ZnLu₂O₄ in C2/m, neutral oxygen monovacancy (site 3 of 4), supercell size: 28 atoms, reference: pure elements
functional: DFT-r2SCAN
formation energy: 4.80 eV

Ir2RhPt in P4/mmm, neutral Pt-on-Rh antisite, 32-atom cell, from the pure elements
functional: BEEF-vdW
remark: doubtful: it includes the strain energy of another functional's geometry
formation energy: 0.38 eV

Ga₅In₂PAs₆ in R3m, neutral native arsenic interstitial, supercell size: 42 atoms, reference: pure elements
functional: MS-PBEl
remark: doubtful: it includes the strain energy of another functional's geometry
formation energy: 2.86 eV

AlGa₃In₄P₈ in Pm, neutral phosphorus monovacancy (site 4 of 8), supercell size: 32 atoms, reference: pure elements
functional: DFT-r2SCAN
formation energy: 2.82 eV

Ga₂In₄PAs₅ in C2, neutral phosphorus-on-indium antisite (next to 3 As and 1 P), supercell size: 36 atoms, reference: pure elements
functional: DFT (LDA)
remark: doubtful: it includes the strain energy of another functional's geometry
formation energy: 2.09 eV

Ni₇HfAs₂ in I4/mmm, neutral nickel monovacancy (4-fold site), supercell size: 50 atoms, reference: pure elements
functional: MACE-MPA-0 (machine-learned potential)
formation energy: 0.16 eV

Mg2CdZnS4 in P3m1, neutral Mg interstitial, 48-atom cell, from the pure elements
functional: DFT-HSE06
remark: doubtful: it includes the strain energy of another functional's geometry
formation energy: 1.54 eV

GaSc₃Y₂N₆ in C2/m, neutral interstitial oxygen atom, supercell size: 36 atoms, reference: pure elements
functional: DFT-r2SCAN
formation energy: -0.68 eV